Calculated properties

crystal; symmetry; functional; result
Zn₂TeSe; #115; r2SCAN+rVV10; "Zn–Se nearest-neighbor distance 2.48 angstrom; Zn–Te nearest-neighbor distance 2.60 angstrom"
CaNiCrO(PO4)2; Pnma; r2SCAN+U; "P–O nearest-neighbor distance 1.52 angstrom; Cr–O nearest-neighbor distance 1.70 angstrom; Ni–O nearest-neighbor distance 2.03 angstrom; Ca–O nearest-neighbor distance 2.28 angstrom"
Sr3Os2O9; R-3m; r2SCAN meta-GGA; "Os–O nearest-neighbor distance 1.84 angstrom; Sr–O nearest-neighbor distance 2.61 angstrom"
Ba₃In₂Sb₄; #15; r2SCAN+rVV10; "In–Sb nearest-neighbor distance 2.83 angstrom; Ba–Sb nearest-neighbor distance 3.40 angstrom"
Cs₂RhSe₂; #71; r2SCAN+rVV10; "Rh–Se nearest-neighbor distance 2.48 angstrom; Cs–Se nearest-neighbor distance 3.62 angstrom"
Pd₅RhSe₁₂; #12; r2SCAN+rVV10; "Rh–Se nearest-neighbor distance 2.49 angstrom; Pd–Se nearest-neighbor distance 2.51 angstrom"
CaZnAl3; I4mm; r2SCAN meta-GGA; "Zn–Al nearest-neighbor distance 2.49 angstrom; Ca–Zn nearest-neighbor distance 3.19 angstrom"
YNi2Al10; Cmcm; r2SCAN meta-GGA; "Ni–Al nearest-neighbor distance 2.52 angstrom; dNN(Al–Al) 2.60 angstrom; Y–Al nearest-neighbor distance 3.12 angstrom"
CsRbMn₂Br₆; #15; r2SCAN+U+rVV10; "Mn–Br nearest-neighbor distance 2.46 angstrom; Rb–Br nearest-neighbor distance 3.27 angstrom; Cs–Br nearest-neighbor distance 3.63 angstrom"
Ca₂MgPd₃Sb₄; #115; r2SCAN meta-GGA; "Pd–Sb nearest-neighbor distance 2.62 angstrom; Mg–Sb nearest-neighbor distance 2.80 angstrom; Ca–Sb nearest-neighbor distance 3.36 angstrom"
Ag₂Au₅Zn₂In; #127; r2SCAN meta-GGA; "Au–Zn nearest-neighbor distance 2.61 angstrom; Ag–Zn nearest-neighbor distance 2.79 angstrom; Au–In nearest-neighbor distance 2.85 angstrom"
LaCoNiAs₂; #129; r2SCAN meta-GGA; "Ni–As nearest-neighbor distance 2.38 angstrom; Co–As nearest-neighbor distance 2.43 angstrom; La–Co nearest-neighbor distance 3.15 angstrom"
Ag₂TeO₄; #55; r2SCAN meta-GGA; "Te–O nearest-neighbor distance 1.87 angstrom; Ag–O nearest-neighbor distance 2.41 angstrom"
CuZn₂Ta₂O₈; #15; r2SCAN meta-GGA; "Ta–O nearest-neighbor distance 1.85 angstrom; Cu–O nearest-neighbor distance 1.91 angstrom; Zn–O nearest-neighbor distance 1.95 angstrom"
FeCo₂RhN; #123; r2SCAN meta-GGA; "Co–N nearest-neighbor distance 1.87 angstrom; Fe–N nearest-neighbor distance 1.94 angstrom; Fe–Rh nearest-neighbor distance 2.65 angstrom"
BaCu₂BiSb; #129; r2SCAN+rVV10; "Cu–Sb nearest-neighbor distance 2.59 angstrom; Cu–Bi nearest-neighbor distance 2.80 angstrom; Ba–Cu nearest-neighbor distance 3.44 angstrom"